Computed values

r²SCANh gives C2SiTi in R3m a theoretical minimum vertical band gap of 2.204 eV.